PBEsol predicts that HfO2 (polar orthorhombic, No. 29) doped with Ca and Mo on 6.25% and 6.25% of the cation sites respectively (fully relaxed, one Hf28Ca2Mo2O64 special quasirandom structure (SQS), single-domain, x_1 along the long axis and x_3 along P, with P referenced to fluorite) (remark: not checked against measurements) has a C44 of 82 GPa, a C55 of 80 GPa and a C66 of 117 GPa. rev-vdW-DF2 predicts that the reaction (Cp)* → CHCHCHCHCH* on Al-terminated θ-CuAl2(001) (remark: not checked against measurements) has an energy change of the surface reaction, each species adsorbed on its own of 0.06 eV. r²SCAN gives an O atom (bonded to 2 Ga and 1 Zn at 1.85 to 1.92 Å) (the highest in coupling of 3 such) in non-crystalline In–Ga–Zn oxide with [In]:[Ga]:[Zn] = 1:3:2 (sample 7, generated by quenching, no defect introduced) (remark: such values missed their lab check; a learned potential made the glass) a ¹⁷O quadrupole coupling C_Q (eQV_zz/h) of 5.75 MHz and an EFG asymmetry parameter η of 0.22. r2SCAN on HSE06 geometries predicts that v_Ga–H_i in wurtzite gallium mononitride (P63mc) (charge -1, spin 1/2, about C1 symmetry, nucleus: N with 3 Ga at 1.93 to 1.94 Å, with the most spin) has a ¹⁴N nuclear quadrupole coupling constant of 3.63 MHz and a spin density integrated over the atom's Voronoi cell of 0.770 electrons. rev-vdW-DF2 predicts that the sublimation In2(C7H13N2)2(Me)4(s) → In2(C7H13N2)2(Me)4(g) (C7H13N2 has SMILES CC(C)[N-]C1=NCCC1) (molecular crystal, SG P21/c, 2 f.u./primitive cell, hypothetical packing modeled on the Al analog) (remark: this method missed its lab check on differences between like compounds; the real compound may be bridged, and far less volatile; this functional's sublimation energies depend on the pseudopotentials) has a static sublimation energy without vibrational contributions of 139.1 kJ/mol, an enthalpy of sublimation at 298 K, estimated as the static sublimation energy minus 2RT of 134.2 kJ/mol, a ΔE (crystal → unrelaxed gas-phase molecules) of 143.9 kJ/mol and a monomer relaxation energy E(optimized) − E(crystal geometry) of -4.7 kJ/mol. transition-state theory on PBE0-D3(BJ) predicts that the gas-phase reaction TeH(SH) → Te + H2S (remark: not checked against measurements; the products need a change of spin) has a decadic logarithm of k∞ in s⁻¹ at a temperature of 200 °C of -1.7, a decadic logarithm of k∞ in s⁻¹ at a temperature of 300 °C of 0.9 and a decadic logarithm of k∞ in s⁻¹ at a temperature of 400 °C of 2.7. r2SCAN+rVV10 with HSE06 band edges predicts that a Ti_W center in 2H-tungsten(IV) selenide (under the most favourable growth conditions for the dopant, Δμ_Ti = -3.93 eV and Δμ_W = -1.83 eV relative to the elemental phases) (remark: a lower state may be missing; the defect may not keep this charge in a larger cell; not checked against measurements) has an E_form at the VBM (q = +1) of 1.43 eV. r²SCAN gives a Zn atom (bonded to 4 O; 3.83 Å from the defect) at interstitial H (charge -1; as H on metal; nearest metals Ga at 1.6 Å, Zn at 2.4 Å, Ga at 3.3 Å, Zn at 3.4 Å and Zn at 3.5 Å) in a-InGaZnO4 at a low density of 4.75 g/cm³ (remark: not checked against measurements; a learned potential made the glass; usually not the lowest form at this charge; without the cell's charged background, about 0.2 eV higher per unit of positive charge; with the core hole its sign may differ) an initial-state Zn 1s core-level binding energy shift relative to the Zn average in the defect-free film of -0.36 eV and a defect-induced initial-state shift in the Zn 1s binding energy of the same atom of 0.01 eV. r2SCAN+rVV10 gives monoclinic P21/c ZrO2(101) (bare, lowest termination found) (remark: not checked against measurements) a surface energy of 1.94 J/m². rev-vdW-DF2 predicts that the decomposition of Zn(C2H5)* to Zn* + C2H5* over Cu(111) (remark: this method puts whole depositions too far uphill) has an energy change of the surface reaction, each species adsorbed on its own of 0.59 eV. r2SCAN-D4//ωB97X-D3(BJ) predicts that the gas-phase dissociative ionization e⁻ + SiCpH3 → SiH3⁺ + Cp + 2 e⁻ (remark: not checked against measurements) has a thermochemical threshold at 0 K of 11.05 eV. HSE06 gives a W_i center in 4H-carborundum (spin magnetic moments of 1 and 0 μB in charge states +3 and +2, respectively) (remark: such energies were too low in their lab check) a vertical PL energy, conduction band electron captured by the defect at q = +3 of 2.13 eV, an optical ionization energy (vertical) for electron detrapping from charge +2 of 2.92 eV, a photon energy of vertical emission on hole capture at charge +2, if radiative of 0.22 eV and an E_abs for hole photoemission to the valence band from q = +3 (vertical) of 1.01 eV. rev-vdW-DF2 predicts that a 4-atom Cu cluster on the bare α-Al2O3(0001) surface (lowest-lying isomer found, unreacted with the support) (remark: the same calculation in r2SCAN+rVV10 missed its lab check; the flat form isn't level) has an energy gain per atom on clustering of isolated adatoms (positive if clustering is favorable) of 1.26 eV, an energy to remove one atom from the cluster as an isolated adatom of 1.81 eV, a formation energy per atom relative to the bulk metal of 1.27 eV, an E_bind per atom, free-atom reference (positive = stable) of 2.33 eV and an energy to split into supported clusters of 2 and 2 atoms of 0.84 eV. HSE06 on r2SCAN+rVV10 geometries predicts that a 3-layer stack of WS2 in AbA CaC AcA stacking (sites lettered from the bottom, anions in capitals) (remark: not checked against measurements) has an atom-averaged electrostatic potential of layer 2 minus that of layer 1 (counting from the bottom) of 54.0 mV and an atom-averaged electrostatic potential of layer 3 minus that of layer 2 (counting from the bottom) of -5.9 mV. PBEsol gives the band of the O-H stretch of hydrogen-bonded OH bonded to Si (one mode per cell) at the reacting site after the step O-H* + O-HfCl3* → (O)2HfCl2* + HCl (earlier: HfCl4 binds at O-H and loses Cl as HCl) on SiO2 (amorphous, surface OH: 4.1 nm⁻²) (cell covering 1.5 square nanometres) (remark: such values missed their lab check in r2SCAN+rVV10; one small patch, and a learned potential made the glass; the product may have lower forms) a harm. freq. of 3345 cm-1. PBEsol (partly with r2SCAN force constants) + T-matrix and Boltzmann transport gives a C_P center in cubic gallium monophosphide (q = -1, defect density 1×10²⁰ cm⁻³, without phonon-carrier scattering) (remark: the same calculation in r2SCAN missed its lab check on dopants that give free carriers) a mean phonon-defect scattering rate τ⁻¹ at 0.5 THz from the mass perturbation VM alone of 0.00080 ns⁻¹, a mean phonon-defect scattering rate τ⁻¹ at 1 THz from the mass perturbation VM alone of 0.014 ns⁻¹, a mean phonon-defect scattering rate τ⁻¹ at 1.5 THz from the mass perturbation VM alone of 0.079 ns⁻¹, a mean phonon-defect scattering rate τ⁻¹ at 2 THz from the mass perturbation VM alone of 0.34 ns⁻¹ and a mean phonon-defect scattering rate τ⁻¹ at 3 THz from the mass perturbation VM alone of 3.3 ns⁻¹.